Pt3S4Te2 in #12, neutral vacancy on the sulfur sublattice (VS), periodic cell with 27 atoms
functional: r2SCAN+D3(BJ)
mean radial displacement of the defect's first coordination shell (positive outward): -0.029 Å
maximum host-atom displacement: 0.885 Å

Ag3PSe4 in #31, substitutional chromium on the silver site (CrAg) (site 2 of 2), 1 of 12 replaced
functional: WC
remark: doubtful: it includes the strain energy of another functional's geometry
energy of substitution: 0.5 eV

ordered Sn0.125Ge0.3125Si0.5625 in #1, neutral vacancy on the tin sublattice (VSn) (next to 1 Ge and 3 Si), periodic cell with 32 atoms
functional: r²SCAN
calculated gap between the highest occupied and lowest unoccupied levels: 0.000 eV

Ga2AlNP2 in #8, neutral native gallium interstitial (Ga(i)), pure-element reservoirs, 36-atom supercell
functional: HSE
remark: doubtful: it includes the strain energy of another functional's geometry
energy of formation: 1.8 eV

Tl3TeO3F3 in #146, substitutional cadmium on the thallium site (CdTl) (next to 3 F and 3 O), 1 of 9 replaced
functional: DD-r2SCANH
calculated gap between the highest occupied and lowest unoccupied levels: 2.283 eV
net magnetic moment of the simulation cell (spin only): 1 Bohr magnetons
largest local magnetic moment (spin contribution): 0.312 Bohr magnetons

BaNiGa3(100) surface in #107, 6.6 Å thick film
functional: r²SCAN
average distance from each atom to its closest neighbor: 2.617 Å
distance between the top and bottom atomic planes of the slab: 4.912 Å
minimum nearest-neighbour distance: 2.376 Å

Y2IrSi in #5, substitutional silver on the iridium site (AgIr), 1 of 7 replaced
functional: PET-OMAD-S (machine-learned potential)
energy of substitution: 1.1 eV

HfSnS3Te in #8
functional: r²SCAN
DOS within ~0.4 eV of EF: 0.076 states/eV per atom

Ca2ScOsO6(010) surface in #14, 5.6 Å thick film
functional: HSE
remark: not the ground state
valence band maximum below the vacuum level: 5.5 eV

Ba2MgPd4In3 in #115
functional: r2SCAN+D3(BJ)
DOS within ~0.4 eV of EF: 0.504 states/eV per atom

InBi2Te4 in #166, two-dimensional (2D) nanosheet, 1-layer slab
functional: rVV10
DOS within ~0.2 eV of EF: 0.564 states/eV per atom

La2RhAl4Ge2 in #139
functional: r²SCAN
E_form: -0.8 eV per atom

IrCo(0001) surface in #166, 8.3 Å thick film
functional: HSE
magnetization M: 1.4 Bohr magnetons per atom

HgTl4S2(100) surface in #2, 11.6 Å thick film
functional: HSE
calculated direct gap Eg,dir: 1.845 eV

ordered W0.5Mo0.5S2, two-dimensional (2D) nanosheet
functional: r2SCAN-L
calculated maximum bandgap in the neighbourhood of the Fermi energy: 1.659 eV
calculated gap between the highest occupied and lowest unoccupied levels: 1.659 eV

MnPd4Cu4 in I4/mmm
functional: GGA-PBEsol
elastic stiffness constant C13: 150.8 GPa
elastic stiffness constant C33: 231.5 GPa
elastic stiffness constant C44: 94.17 GPa
largest local magnetic moment (spin contribution): 3.673 Bohr magnetons
Poisson's ratio (Voigt–Reuss–Hill average): 0.337
polycrystalline longitudinal elastic wave velocity vl: 5.045 km/s

MgZrTiO5(100) surface in #12, 10.0 Å thick film
functional: SevenNet-l3i5 (machine-learned potential)
surface formation energy: 1.2 J/m^2

MgGaAlSe3Te in #1
functional: SCAN+rVV10
remark: doubtful: the cell isn't fully relaxed
volume per atom: 27 Å³ per atom

Sr3CaIrO6 in #167, substitutional nitrogen on the oxygen site (NO), 1 of 24 replaced
functional: vdW-DF-cx
remark: doubtful: the moment doesn't fit the electron count, so bands are partly filled on this k-mesh
net magnetic moment of the simulation cell (spin only): 4.779 Bohr magnetons
largest local magnetic moment (spin contribution): 0.773 Bohr magnetons

YSc4AlN6 in #6, substitutional lead on the scandium site (PbSc) (site 4 of 4), 1 of 16 replaced
functional: HSE
calculated maximum bandgap in the neighbourhood of the Fermi energy: 1.501 eV
calculated gap between the highest occupied and lowest unoccupied levels: 0.000 eV

ordered MgSb1.5As0.5 in #8
functional: HSE
remark: doubtful: it includes the strain energy of another functional's geometry
alloy formation enthalpy from the Cmce parent compounds MgSb2 and MgAs2: 8.986 meV per atom

LaYPd6 in #123, substitutional calcium on the yttrium site (CaY), 1 of 4 replaced
functional: SOGGA
DOS within ~0.4 eV of EF: 0.596 states/eV per atom

NdCoSb2(100) surface in #129, 4.3 Å thick film
functional: vdW-DF2
vacuum work function: 4.3 eV

MgGa2Se2Te2 in P1, Ca substituting for Mg, 1 in 5
functional: GGA-PBEsol
energy of substitution: -0.9 eV

Mg3Y3Zn2Al(10-10) surface in #189, 19.7 Å thick film
functional: r²SCAN
surface formation energy: 1.3 J/m^2

Ga5NPAs3 in #44, substitutional carbon on the nitrogen site (CN), 1 of 5 replaced
functional: r2SCAN+D3(BJ)
calculated maximum bandgap in the neighbourhood of the Fermi energy: 0.570 eV
calculated gap between the highest occupied and lowest unoccupied levels: 0.000 eV

chalcopyrite CuBSe2, substitutional tellurium on the copper site (TeCu), 1 of 10 replaced
functional: SevenNet-0+D3(BJ) (machine-learned potential)
energy of substitution: 1.8 eV

MnB (manganese monoboride) in #63, (100)-oriented surface, 8.7 Å thick film
functional: PBEsol+SOC
DOS within ~0.2 eV of EF: 0.749 states/eV per atom
largest local magnetic moment (spin contribution): 3.118 Bohr magnetons
maximum absolute site-resolved orbital moment m_orb: 0.015 Bohr magnetons

Pt2CuIn4(10-11) surface in #166, 7.4 Å thick film
functional: r2SCAN+SOC
vacuum work function: 4.2 eV

TiTa2NbC4 in #119
functional: PET-OMat-S (machine-learned potential)
B0: 295 GPa

BeS (beryllium sulfide) in #164
functional: sX-LDA
electron effective mass: 0.52 m₀

Cu14ZnIn in P4/mmm, neutral Cu vacancy (site 5 of 5), 32-atom cell, from the pure elements
functional: HSE
remark: doubtful: it includes the strain energy of another functional's geometry
energy of formation: 0.9 eV